First-principles data

## ScMnRh2 (space group Fm-3m), (110) surface, 6.5 Å film
DFT (PBEsol) results
mean density of states in a window of roughly ±0.2 eV centred on E_F: 0.851 states/eV per atom
spin polarisation near the Fermi level: 15.10 %
largest local magnetic moment (spin contribution): 3.900 μ_B

## Sc4ZrAg (space group P4/mmm)
SG4 results
mean density of states in a window of roughly ±0.2 eV centred on E_F: 1.544 states/eV per atom

## BaMnRhP2(1 0 0) (space group I-4m2), 3.9 Å thick film
HSE06 hybrid DFT results
mean density of states in a window of roughly ±0.2 eV centred on E_F: 0.322 states/eV per atom
spin polarisation near the Fermi level: -30.98 %
largest local magnetic moment (spin contribution): 3.946 μ_B

## PtAg(0001) (space group P-3m1), 9.5 Å thick film
DFT (PBEsol) results
mean density of states in a window of roughly ±0.2 eV centred on E_F: 0.891 states/eV per atom

## Heusler HfPd2Sn (space group Fm-3m)
DFT (PBEsol) results
mean density of states in a window of roughly ±0.2 eV centred on E_F: 0.402 states/eV per atom
average band velocity magnitude at E_F: 5.278 10⁵ m/s
c11: 162.4 GPa
c12: 169.5 GPa
c44: 71.27 GPa

## Mg3Hf2(11-20) (space group R-3m), 9.5 Å thick film
HSE06 hybrid DFT results
mean density of states in a window of roughly ±0.2 eV centred on E_F: 0.576 states/eV per atom

## Nb2WSi2 (space group P4/mbm), (100) surface, 9.8 Å film
HSE12s results
mean density of states in a window of roughly ±0.2 eV centred on E_F: 0.426 states/eV per atom

## ZrRuAl(1 0 0) (space group Cmcm), 8.2 Å thick film
DFT (PBEsol) results
mean density of states in a window of roughly ±0.2 eV centred on E_F: 0.606 states/eV per atom